DFT results

CsLiY2O4 [P2/m]
functional: DFT-r2SCAN
ρ_calc: 5.02 g/cc
cohesive energy: 5.70 eV per atom